Simulation summary

* 4H-ZnS, +1.2% uniaxial strain along [11-20]: PET-OMat-S (machine-learned potential) energy relative to the unstrained cell 0.859 meV/atom, uniaxial stress, positive in tension 1.122 GPa
* monoclinic Ga4SrO7 (space group C2/c, #15), +1.6% uniaxial strain along [001]: r²SCAN energy relative to the unstrained cell 1.635 meV/atom, uniaxial stress, positive in tension 2.317 GPa